Computed values

1. boron nitride (BN) (space group #216), point defect Ti_B, total magnetic moment 0 μB for q = +1 and 1 μB for q = 0: DD-r2SCAN (remark: such values missed their lab check) 0 K emission peak width (FWHM) for capture of a CBM electron by the +1 charge state 0.63 eV, free-to-bound emission linewidth at 0 K (hole capture in charge state 0) 0.60 eV
2. bare MgO (100) substrate, Cl atom (in Cl3Ti; bonded to Ti; Cl-Ti 2.21 Å) of the adsorbed product of the step TiCl4 → TiCl3* + Cl*, adsorbed at an areal density of 0.71/nm²: r2SCAN+rVV10 (remark: the product may have lower forms) Δz above the uppermost heavy atom of the adsorbate-free surface 2.8 angstrom